the aqueous oxidation of the Ga-Sb bond of Ga(OH)2(H2O)-SbH2 (a cluster model of GaSb) by Br2, 3 further explicit waters, etchant at 1 mol/L by ωB97M-V/SMD//B3LYP-D4 (remark: this method missed its lab check; includes the metal's uptake of water; the metal may hold too few waters) -> Gibbs energy change ΔG for forming the prereaction complex from the separated reactants at 25 °C 33.1 kJ/mol, free energy of the product complex with respect to the isolated reactants at 25 °C -260.5 kJ/mol
cerium-doped tetragonal-phase Hf₀.₅Zr₀.₅O₂ (P42/nmc), doping level 9.38% of cation sites, no applied stress, one SQS realization with cell contents Zr₁₅Hf₁₄Ce₃O₆₄ by r²SCAN+rVV10 (remark: this method missed its lab check; functionals disagree widely) -> mean static dielectric constant at fixed strain 53.7, lowest eigenvalue of the clamped static dielectric tensor 20.4, middle principal static relative permittivity at fixed strain 64.0, maximum principal value of the clamped static dielectric tensor (constant strain) 76.7
gas-phase dissociation NtBu → tBu + N, parent molecule: tert-butylnitrene by B2GP-PLYP-D3(BJ)//ωB97X-D3(BJ) (remark: not checked against measurements) -> 0 K bond dissociation energy 2.97 eV
α-Si₃N₄, Mn in an interstitial position by DD-RSH-CAM (remark: a lower state may be missing; this method missed its lab check) -> upper limit of the stable charge-state range 2 e, lowest value of q among the stable charge states -4 e
splitting of chemisorbed SiF₂ into adsorbed SiF and a fluorine adatom on Si-terminated Mo₅Si₃(110) by RPBE//rev-vdW-DF2 (remark: not checked against measurements) -> reaction energy at infinite separation of the adsorbed species 0.50 eV
MgCp2 adsorbed on hydroxylated α-Al2O3(0001), with 15.3 bridging OH per nm², undissociated, 0.73 molecules/nm² by r²SCAN+rVV10 (remark: partly dissociated, with a bond stretched by over 18%) -> q_ads (Bader, net) 0.13 e, adsorption-induced change in vacuum level, ΔE_vac 1.40 eV
gas-phase dissociative electron attachment e⁻ + Ni(allyl) → Ni⁻ + allyl by r²SCAN-D4//ωB97X-D3(BJ) (remark: not checked against measurements) -> 0 K thermochemical threshold energy 1.08 eV
non-crystalline HfO₂ with 6.7 surface OH groups per square nanometer, bis(ethylcyclopentadienyl)ruthenium adsorbed on a full inhibitor layer of acetylacetone (enol) (bound by Hacac + OH* → C5H7O2* + H2O; 3.3 per nm²), less one molecule per cell,, cell footprint 1.19 nm², gas pressure set to 10 Pa by transition-state theory on rev-vdW-DF2//r²SCAN+rVV10 (remark: not checked against measurements; crowded by its periodic images; one patch of a glass that a learned potential made; with estimated vibrations) -> log10 θeq of the intact molecule at 250 °C, neglecting reactions -8.4
SiPh(OMe)3 adsorbed on TiN(111), with a full layer of O in the places of the next N, undissociated, 0.68 molecules/nm² by vdW-DF2 (remark: not checked against measurements; an idealized termination; a bond of the surface opens) -> adsorption energy, defined as E(adsorbate/surface) − E(surface) − E(free adsorbate) -2.02 eV
Hf₀.₅Zr₀.₅O₂ (polar orthorhombic Pca2₁) doped with Sc on 6.25% of the cation sublattice and charge-balanced by vacancies on 1.56% of O sites, (111) film, +2% biaxial strain, Hf₁₅Zr₁₅Sc₂O₆₃ SQS cell, single domain, axis 1 = long axis, axis 3 ∥ P (fluorite reference) by DFT-LDA (remark: not checked against measurements) -> piezoelectric tensor component e33 -1.20 C/m2, piezoelectric tensor component e31 -1.47 C/m2, piezoelectric tensor component e32 -1.53 C/m2, piezoelectric tensor component e15 -0.19 C/m2, piezoelectric tensor component e24 0.83 C/m2
free-standing (001) slab of tetragonal (P42/nmc) Hf₀.₅Zr₀.₅O₂ with 4 cation layers, indexed with a = 3.6 Å, b = 3.6 Å, c = 5.2 Å, alternating Hf/Zr layers, coverage of 2 H₂O per 26 Å² surface cell on each side by LDA on r²SCAN+rVV10 geometries (remark: not checked against measurements; it may have no barrier to the lower form; only metastable) -> formation energy relative to monoclinic P21/c bulk and gas-phase H₂O at 0 K -128.6 meV per cation
a-SiN:H with 20 at.% H (Si₄₄N₆₂H₂₆ model), one Ne atom, diffusion bottleneck in one simulation cell, ring of 6 Si + 6 N, center 1.18 Å from the nearest unperturbed host atom, closest contact d(Ne–H) = 1.85 Å by transition-state theory on r²SCAN+rVV10 (remark: not checked against measurements; the glass is a bond-switching model; uncertain by an order of magnitude or more; a real film may be far more permeable) -> log10 of that cell's dilute-gas permeability in mol/(m s Pa) at 25 °C -45.7, log10 of that cell's dilute-gas permeability in mol/(m s Pa) at 200 °C -33.9, log10 of that cell's dilute-gas permeability in mol/(m s Pa) at 400 °C -27.9